Compound, Symmetry, Case, Theory, Remark, Result
titanium monosilicide (TiSi), #62, "vacancy-mediated migration of W, on the Ti site, paired with a V_Ti, axes b < c < a, rich limits from the pure elements or spontaneous vacancy formation, competing phases ignored", optB86b-vdW on r²SCAN geometries, the same calculation in r2SCAN missed its lab check; diffusion in real samples may be far faster, activation energy for diffusion including vacancy formation in the titanium-rich limit 6.91 eV; activation energy for diffusion including vacancy formation in the silicon-rich limit 5.37 eV
zinc substituting for Al at the (211) twin boundary in θ-CuAl2, -, 1.36 solutes per nm² of boundary, PBEsol, not checked against measurements; may include another fault beside the boundary, "segregation energy relative to the equivalent site in bulk CuAl2 (negative if bound), most stable site -0.22 eV"
diamond (Fd-3m) with Sb on 3.12% of the C sites (5.5×10²¹ cm⁻³), -, "periodic array of neutral dopants, at the undoped r2SCAN lattice, no spin-orbit coupling", r2SCAN, the same calculation in HSE06 missed its lab check, conduction-electron optical mass m_opt 0.517 mₑ; bare free-carrier plasmon energy 3.85 eV
CH3CH(CH3)OH* → CH3CH(CH3)O* + H* on Ru(0001) precovered with 2.9 tmm nm⁻², -, "1.02 nm² cell, tmm: trimethylenemethane", rev-vdW-DF2, this method missed its lab check on clean surfaces' barriers, forward activation barrier from the adsorbed reactant 0.94 eV; saddle-point energy with respect to the gaseous reactant 0.60 eV
"C/1H-WS2 (one C atom, pristine free-standing monolayer)", -, at its landing site, r²SCAN+rVV10, -, guest–midplane distance 3.25 Å; q_Bader(C) -0.23 e; C magnetic moment integrated in the PAW sphere 0.72 Bohr magnetons; smallest separation between the guest carbon and any sulfur atom of the host sheet 1.71 Å; maximum displacement d_max of any atom in the sheet 0.03 Å; total spin magnetic moment 2 Bohr magnetons
In-Ga-O in the amorphous phase (In:Ga at. ratio 1:2), -, "O atom (neighbours Ga at 1.84 Å (which has 4 O), Ga at 1.90 Å (4 O), Ga at 1.93 Å (4 O); 3.87 Å from the defect) at an O vacancy (charge +2; the missing O was bonded to 2 In and 1 Ga; nearest metals Ga at 2.2 Å, In at 2.5 Å, Ga at 2.5 Å, In at 2.9 Å and In at 3.5 Å)", r2SCAN, such values missed their lab check; a learned potential made the glass, ¹⁷O quadrupolar coupling constant C_Q 6.01 MHz; EFG tensor asymmetry 0.25
the gas-phase protolysis MnCp2 + PH3 → Mn(PH2)Cp + CpH, -, -, PW6B95-D3(BJ)//ωB97X-D3(BJ), the same calculation in ωB97M-V missed its lab check on activation energies; a ground state's spin is unsure, "activation enthalpy at 298 K (from separated reactants, sextet path) 94.6 kJ/mol"
interstitial H near the interface of GeO2 on Ge(111), -, "1.2 Å into the amorphous GeO2 from interface 1, bonded to 1 O at charge +1, bonded to 1 O at charge -1", HSE06, "one site in one model; a metastable level; the H stays a proton, with its electrons on the stack's own atoms; this method missed its lab check", thermodynamic transition level ε(0/-1) relative to the valence band maximum of amorphous GeO2 3.77 eV; energy from the 0/-1 transition level up to the amorphous GeO2 CBM 1.42 eV
non-crystalline HfOF2, -, "reaction HfH* + F* + H2(g) → HfH2* + HF(g) at a top Hf atom (originally bonded to 6 F), 1.39 nm² surface cell", rev-vdW-DF2//r²SCAN+rVV10, not checked against measurements; one site of one small amorphous model, reaction energy of ligand uptake 1.98 eV
"short-circuited metal-insulator-metal stack (metal: Mo(110), insulator: wurtzite Al0.67Sc0.33N(0001))", -, "8 cation planes thick, ordered alloy with zigzag chains of the rarer cation, bcc Mo strained to fit the film, single domain, with In in place of all the outermost cations at its top interface, polarized toward the top interface", PBEsol on r²SCAN+rVV10 geometries, the same calculation in HSE06 missed its lab check; an interface reacted, electron SBH at the interface on the tail side of the polarization vector 0.65 eV; electron barrier Φe at the interface with positive bound polarization charge 0.86 eV; hole Schottky barrier height with polarization pointing away from the interface 2.10 eV; hole barrier Φh at the interface with positive bound polarization charge 1.89 eV
InGaZnO4 (R3m) with V on 11.1% of the Zn sites (1.4×10²¹ cm⁻³), -, "crystal with Ga and Zn in separate layers, periodic array of neutral dopants, at the undoped r2SCAN lattice, no spin-orbit coupling", LAK on r²SCAN geometries, not checked against measurements, "change in VBM energy due to doping, with the host atom cores as reference -0.184 eV; spectral weight PKm(k) of the valence band edge state 70 %; VBM weight on V 0.7 %; energy of the minority-spin valence band edge relative to the majority-spin edge 0.008 eV; CBM energy of the doped crystal relative to the pristine CBM, after alignment at the host cores 0.015 eV; unfolded spectral weight of the conduction band minimum 99 %"
monoclinic hafnium dioxide, #14, "V_O–V_Hf center, O site surrounded by 3 Hf atoms averaging 2.08 Å away, m_tot(q = +1) = 1 μB, m_tot(q = 0) = 0 μB", DD-r²SCAN, -, (+/0) charge transition level above the VBM 1.83 eV; donor ionization energy (+/0) 4.75 eV
"sphalerite-type ZnS(110) carrying one H2S per surface Zn atom, one in three dissociated to SH and H", -, "reaction S-H* + WF6 → S-WF5* + HF (first ligand exchange), 1.22 nm² surface cell", RPBE//r²SCAN+rVV10, not checked against measurements; the reference surface relaxed to a lower form, "adsorption energy before reaction (negative if bound) 0.67 eV; reaction energy after desorption of the gaseous product, relative to the separated reactants 0.51 eV; energy change from separated reactants to products still adsorbed on the surface 0.50 eV; desorption energy of the gaseous product 0.02 eV"
amorphous InGaZnO4 with 6.9 × 10¹⁴ OH groups/cm², -, "reaction O-H* + O-TiCl3* → (O)2TiCl2* + HCl (later ligand exchange; following O-H* + TiCl4 → O-TiCl3* + HCl; the grafted Ti is bonded to one O and one OH of the surface), 1.16 nm² supercell", HSE06-D3(BJ)//r²SCAN+rVV10, one patch of a glass that a learned potential made, "calculated thin-slab band gap including surface states before the reaction 2.94 eV; position of the slab's highest filled level on the vacuum scale prior to the reaction step -7.34 eV; E_LUMO of the slab vs. vacuum (before the step) -4.40 eV; calculated E_LUMO − E_HOMO of the thin slab in the TS configuration (surface states counted) 3.00 eV; calculated band gap of the thin slab after the reaction step (surface states included, any gas-phase product removed) 2.98 eV; position of the slab's highest filled level on the vacuum scale following the reaction and release of any volatile product -7.33 eV"
amorphous In-Ga oxide (In:Ga = 3:1), -, "In atom (bonded to 6 O; to 5 O without the defect; 3.18 Å from the defect) at interstitial H (charge -1; as H on metal; nearest metals In at 1.9 Å, In at 1.9 Å, In at 2.4 Å, In at 3.1 Å and In at 3.2 Å)", r2SCAN, "such values missed their lab check, which had only other elements; a learned potential made the glass; usually not the lowest form at this charge", ¹¹⁵In quadrupole coupling C_Q (eQV_zz/h) -264 MHz; EFG tensor asymmetry 0.49
4-layer stack of BN in Ab Bc Ca Bc stacking, -, "atomic planes listed from the bottom, A/B/C for anions and a/b/c for cations", rev-vdW-DF2, not checked against measurements; this method probably binds layers somewhat too strongly, interlayer adhesion energy per interface 21.13 meV/Å^2
"niobium cluster containing 2 atoms, supported on platinum(111)", -, "putative global minimum, unreacted with the surface", r²SCAN+rVV10, this method missed its lab check; the program warned about an electronic state, "energy gain per atom on clustering of isolated adatoms (positive if clustering is favourable) -0.47 eV; adatom detachment energy (one atom, final state an isolated adatom) -0.94 eV; excess energy per atom relative to the bulk metal 0.23 eV; per-atom atomisation energy of the adsorbed cluster into gas-phase atoms, leaving the clean slab 6.54 eV"
a single Cu adatom on Al(111) with Ta in a quarter of its top layer, -, -, transition-state theory on PBEsol with r²SCAN+rVV10's prefactor, "not checked against measurements; the adatom is metastable, as it's lower once it enters or rearranges the surface; the added element's arrangement is assumed", single-path hopping rate in the most favourable direction at 25 °C 2.2e+07 s⁻¹; single-path hopping rate in the most favourable direction at 100 °C 2.1e+08 s⁻¹; single-path hopping rate in the most favourable direction at 250 °C 2.8e+09 s⁻¹; single-path hopping rate in the most favourable direction at 400 °C 1.2e+10 s⁻¹
α-cristobalite SiO2(101) surface with 4.9 single silanol groups per nm², -, "band of the twist of SiH2 bonded to N and O (one mode per cell) at the reacting site after the step O-SiMe3* + SiH2(NEt2)2 → O-SiH2(NEt2)* + SiMe3(NEt2) (earlier: SiMe3(NMe2) binds at O-H and loses NMe2 as HNMe2), cell area 1.6 nm²", rev-vdW-DF2, not checked against measurements; the product may have lower forms, IR intensity per cell from the dynamic dipole normal to the surface 2.2 km/mol
H interstitial near the interfaces of ZrO2 on SiO2 on Si(001), -, "0.7 Å into a-SiO2 from interface 2 (first SiO2-ZrO2 interface), bonded to 1 O for q = +1, to 1 Si for q = -1", HSE06, one site in one model; shallow levels aren't counted; includes a wider rearrangement of the stack; its depth differs with its charge, ground-state charge state in the p-type limit (EF at the Si VBM) 1 e; charge state of lowest formation energy at the Si conduction band minimum -1 e
Cl substituting for Ni at the coincidence interface of Si-terminated NiSi2(111) with Ta-terminated WC-type TaN(0001), -, "one solute atom per 0.88 nm², matched at 7:12 surface cells, rotated by 10.9°, TaN strained by -1% and -1%", PBEsol, "not checked against measurements; an idealized interface, with no sites tried inside the TaN; the solute relaxes over 1 Å off that site", "lowest segregation energy, referenced to a substitutional site in bulk NiSi2 (negative values favour segregation) -2.47 eV"
a-Si3N4 with 4.3 NH2 sites/nm² and 4.3 NH sites/nm², -, "band of the N-H stretch of weakly hydrogen-bonded NH bonded to Hf and two Si (one mode per cell) at the reacting site after the step N-H* + Hf(NMe2)4 → N-Hf(NMe2)3* + HNMe2, cell area 1.2 nm²", PBEsol, "such values missed their lab check in r2SCAN+rVV10; one small patch, and a learned potential made the glass; the product may have lower forms", harmonic vibrational frequency 3116 cm^-1
CH3C(CH2)CH2(ads) on NiAl(100) with Al termination, -, -, optB88-vdW//rev-vdW-DF2, the same calculation in rev-vdW-DF2 missed its lab check, energy of formation from CH4(g) and H2(g) 1.72 eV
H_i in the interface region of HfO2 on In-terminated InAs(001), -, "0.8 Å into the amorphous HfO2 from interface 1, the upper cation-terminated (001) face of InAs against HfO2, bonded to 1 O at charge +1, bonded to 1 Hf + 1 In at charge -1", r2SCAN, one site in one model; shallow levels aren't counted, charge state stable throughout the band gap of InAs 1 e